DFT results

crystal & case & functional & q$_{Bader}$(ads) [e] & Δφ on adsorption [eV] & highest harmonic vibrational frequency of the adsorbate [cm^-1] \\
\hline
CH2CH2OH adsorbed on Rh(111) precovered with 2.5 Me-amd per nm² & 1.57 nm² cell, Me-amd: N,N'-dimethylacetamidinate & rev-vdW-DF2 & -0.18 & -0.06 & 3102 \\
NH2NH adsorbed on Mo(110) precovered with 1.7 C6H6 per nm² & 1.75 nm² cell & rev-vdW-DF2 & -0.55 & -0.27 & 3311 \\